Simulation summary

rev-vdW-DF2 gives CNH₂(ads) → NH₂(ads) + C(ads) on Al-terminated Al₃Ta(110) (remark: not checked against measurements) a reaction energy (each species adsorbed separately) of -0.66 eV. PBE0-D3(BJ)//ωB97X-D3(BJ) predicts that gas-phase negative ion formation via e⁻ + ReO₃F → ReO₃ + F⁻ (remark: not checked against measurements) has a thermochemical threshold energy at 0 K of 2.16 eV. RPBE gives the Σ51 (551)[1-10] symmetric tilt grain boundary in fcc Au (remark: the same calculation in r2SCAN missed its lab check; a lower structure may exist) a grain boundary energy of 0.268 J/m². CCSD(T)//ωB97X-D3(BJ) predicts that the gas-phase dissociative ionization e⁻ + SbH2(vinyl) → SbH(vinyl)⁺ + H + 2 e⁻ (remark: not checked against measurements) has a thermochemical threshold energy at 0 K of 10.50 eV. LAK predicts that BeIr₅Mg₂B₂ (P4/mbm, No. 127) (r2SCAN structure) has a mean Fermi velocity of 7.00 ×10⁵ m/s. r²SCAN on HSE06 geometries gives a vacancy of Ga next to a vacancy of O in beta-Ga2O3 (C2/m) (charge 0, spin 1/2, on the Ga site with 4 O at a mean 1.84 Å and the O site with 3 Ga at a mean 1.91 Å, about Cs symmetry, nucleus: Ga with 6 O at 1.91 to 2.14 Å, 1.98 Å from the atom with the most spin, mean of 2 alike) (remark: the isotropic part lacks core polarization; in a test radical the isotropic part was over 25% off the all-electron value) an isotropic ⁶⁹Ga hyperfine coupling a of -89.7 MHz and an axial ⁶⁹Ga hyperfine coupling b (A∥ = a + 2b) of -0.91 MHz. DFT (PBEsol) predicts that the (221̄)/(001)[11̄0] asymmetric tilt CSL boundary (Σ = 3) in B1-phase TaC (remark: not checked against measurements) has a grain boundary energy of 1.989 J/m². optB88-vdW//rev-vdW-DF2 gives W(CH3)5 adsorbed on Si-terminated tetragonal WSi2(112) (remark: the same calculation in rev-vdW-DF2 missed its lab check) a formation energy (against W(s), CH4(g) and H2(g)) of 4.96 eV. r²SCAN on r²SCAN+rVV10 geometries predicts that reacted Si2Cl6 (split into Cl5H2NSi2 (with NH2 from the slab, with no bond to the surface) and Cl (on Al)) on AlN(0001) with NH₂ (θ = 3/4) and NH₃ (θ = 1/4) coadsorbed on separate top-layer Al atoms (coverage 1.00 per nm²) (remark: the slab has an unscreened polarization field; other products may be lower) has a shift of the vacuum level by the adsorbate (relative to the adsorbate-free surface) of 1.02 eV. B3LYP-D4/C-PCM gives the fourth intermediate in the aqueous cleavage of the Si-N bond of Si(NH2)2F-NHSiH3 (a cluster model of silicon nitride) by F⁻ (2 further explicit waters, etchant at 1 mol/L, associative path; at this point: adduct) a Si-N distance (bond to the leaving group) of 2.043 Å, a Si-O distance (new bond) of 1.748 Å and an angle between the new bond and the bond to the leaving group of 171 degrees. r²SCAN+rVV10 predicts that SiF₄ on a (2×2)-O overlayer at hcp hollows on Ru(0001), θ_O = 1/4 ML (coverage 0.99 per nm², intact) has a deformation energy of the surface of 0.01 eV, a deformation energy of the adsorbate of 0.02 eV, an interaction energy of the deformed adsorbate and surface of -0.49 eV, a nonlocal dispersion term of the adsorption energy of -0.26 eV, a zero-point energy change on adsorption of 0.01 eV and a highest harmonic wavenumber of the adsorbate of 1038 cm-1. B3LYP-D4/C-PCM with no outer waters predicts that [InF(H₂O)₅]²⁺ dissolved in water (octahedral, singlet) has a bond length from In to F of 2.023 Å, a shortest bond length from In to water of 2.214 Å and a longest bond length from In to water of 2.225 Å. HSE06 on r²SCAN geometries predicts that an O atom (bonded to 2 Ga and 2 Zn; 3.62 Å from the defect) at interstitial H (charge -1; as H on metal; nearest metals Zn at 1.7 Å, In at 2.1 Å, Zn at 2.9 Å, Ga at 3.0 Å and In at 3.2 Å) in amorphous InGaZnO₄ (a-InGaZnO₄) (remark: such values missed their lab check; a learned potential made the glass; usually not the lowest form at this charge; includes a lasting rearrangement of the glass) has a quadrupole coupling C_Q of ¹⁷O of 2.61 MHz. scalar-relativistic r²SCAN gives a two-atom system of uncharged Ca and Te in free space (lowest electronic state found, head-on collision, by centre-of-mass energy) (remark: not checked against measurements) a distance of closest approach (at 1 eV) of 2.034 Å, a distance of closest approach (at 3 eV) of 1.942 Å, a distance of closest approach (at 10 eV) of 1.744 Å, a distance of closest approach (at 30 eV) of 1.472 Å, a distance of closest approach (at 100 eV) of 1.153 Å and a distance of closest approach (at 300 eV) of 0.863 Å. r²SCAN ΔSCF gives the hydrogen interstitial in rhombohedral LAO (R3̄c, No. 167) (charge +1, atom: Al with 6 O at 1.81 to 2.07 Å, 2.0 Å from the defect) (remark: such values missed their lab check, which had only other elements) a core-level Al 2p binding-energy shift (relative to the perfect crystal) of 0.36 eV, an initial-state part of the Al 2p shift (relative to the perfect crystal) of 0.36 eV and a final-state (screening) part of the Al 2p shift (relative to the perfect crystal) of 0.00 eV. r²SCAN+rVV10//rev-vdW-DF2 gives the (110) surface of CoSi (P213) (outer planes as cut: Si/Si/CoSi/Co at depths of 0.0/0.4/1.0/1.6 Å) (remark: not checked against measurements) a work function of 4.88 eV. Experimentally, CoSi (P213) has a work function of 4.87 eV (polycrystal).